First-principles data

Q: What does r2SCAN molecular dynamics give for the recoil ejection of Si from the surface of reconstructed β-Si₃N₄(0001) surface, free of adsorbates (single trajectory, Si bonded to 4 N atoms of the slab and 0.61 Å lower than the highest atom, given 19.68 eV of kinetic energy along the outward normal, 1.50 nm² supercell, T = 0 K)?
A: The highest force resisting the escape of Si from the surface is 7.71 eV/Å, the outward z-displacement of Si at max. force is 0.63 angstrom, the angle between the flight direction and the surface normal as the Si comes clear is 53 deg, the kinetic energy of the outgoing silicon atom transverse to the surface normal as it comes free is 1.41 eV, the slab kinetic energy as the Si atom clears the surface is 1.62 eV and the largest substrate-atom displacement u_max at the instant the emitted Si gets clear is 1.65 angstrom.